{"formula": "rhombohedral Mg2Ba2Sb2Te", "sg": "R-3m", "case": "(01-15) face", "xc": "r²SCAN+rVV10", "IP [eV]": 4.0}